Calculated properties

[r²SCAN] Sr2Pt5Si3 (Ibam): Sr 4d contribution to N(EF) in states per eV per Sr atom = 0.29, Pt 5d contribution to N(EF) in states per eV per Pt atom = 0.24, Si 3p contribution to N(EF) in states per eV per Si atom = 0.37
[r²SCAN] VWCr (Cmcm): volume-specific absorption cross-section σ_abs/V of a small sphere in H₂O (400–700 nm) = 9.6 μm²/μm³, volume-specific absorption cross-section σ_abs/V of a small sphere in H₂O (700–1350 nm) = 4.0 μm²/μm³
[r²SCAN] FeCoIr2Be2Si2 (P-4m2): DOS at the Fermi level = 0.17 per eV per atom
[r²SCAN] Cr3SnN (P-4m2): Cr 3d contribution to N(EF) in states per eV per Cr atom = 0.68, Sn 5s contribution to N(EF) in states per eV per Sn atom = 0.15, Sn 5p contribution to N(EF) in states per eV per Sn atom = 0.36, N 2p contribution to N(EF) in states per eV per N atom = 0.071
[r2SCAN+U] Li2CuO2 (Immm): EFG tensor eigenvalue Vzz for Li = -0.189 ×10²¹ V/m², EFG asymmetry parameter η at the Li site = 0.33, Li quadrupolar coupling magnitude = 0.183 MHz, highest Li NQR frequency = 0.093 MHz, EFG tensor eigenvalue Vzz for Cu = -4.04 ×10²¹ V/m², EFG asymmetry parameter η at the Cu site = 0.21
[r2SCAN+rVV10] Cs3CeU2S6 (C2/m): V/N = 30.8 Å^3/atom
[r²SCAN] LiSb4F13 (I-4): ΔE(VB1–VB2) = 0.09 eV
[HSE06] NaSmP2S6 (P21/c) (remark: 4f levels left out): computed energy gap = 3.79 eV
[r2SCAN+rVV10] La2MnInSe5 (Cmc21): In 5s-band center vs. EF (occupied states) = -5.18 eV, In 5p PDOS per atom integrated over occupied states = 1.6, Se 4p PDOS per atom integrated over occupied states = 4.6, Se 4p-band center vs. EF (occupied states) = -3.19 eV
[r2SCAN+U] CsMgUF6 (Imma): magnetic moment per atom = 0.00 μ_B/atom
[r²SCAN] YMgAu (P-62m): ħω_p = 3.91 eV, rms electron group velocity at EF = 4.38 ×10⁵ m/s, ρλ = 15.6 ×10⁻¹⁶ Ω m², ħω_p,min = 3.21 eV, maximum plasma frequency = 5.02 eV, ρλ along the most favorable axis = 9.04 ×10⁻¹⁶ Ω m²
[r²SCAN] TaNi4Pd (F-43m): imaginary part of the dielectric constant due to interband transitions at 0.5 eV = 64, imaginary part of the dielectric constant due to interband transitions at 0.75 eV = 92, imaginary part of the dielectric constant due to interband transitions at 1 eV = 71, imaginary part of the dielectric constant due to interband transitions at 1.25 eV = 59, imaginary part of the dielectric constant due to interband transitions at 1.5 eV = 36, imaginary part of the dielectric constant due to interband transitions at 2 eV = 26